pristine (100) surface of TiN, inhibitor layer of benzotriazole (bound by benzotriazole → C6H4N3* + ½ H2), 1.78 nm² supercell; rev-vdW-DF2//r²SCAN+rVV10 (remark: r2SCAN+rVV10 missed its lab check on layers' densities and losses; its electronic state is in doubt); stepwise reaction energy per added molecule for a coverage increase from 3.4 to 3.9 molecules/nm²: -1.98 eV; stepwise reaction energy per added molecule for a coverage increase from 3.9 to 4.5 molecules/nm²: -1.50 eV; stepwise reaction energy per added molecule for a coverage increase from 4.5 to 5 molecules/nm²: -0.52 eV; stepwise reaction energy per added molecule for a coverage increase from 5 to 5.6 molecules/nm²: 1.53 eV
hexagonal lutetium silver silicide LuAgSi (P-62m), geometry optimized at the r²SCAN level; PBEsol + Boltzmann transport with a constant mean free path (remark: the same calculation in r2SCAN missed its lab check; so anisotropic that a polycrystal's value can lie far from the mean); ordinary RH (B ∥ a, B → 0, 295 K): -22.4 ×10⁻¹⁰ m³/C; 295 K low-field ordinary Hall coefficient (B along c, electrons negative, holes positive): 45.7 ×10⁻¹⁰ m³/C; ordinary RH at 295 K (low-field limit, directional average, negative if electron-like): 0.317 ×10⁻¹⁰ m³/C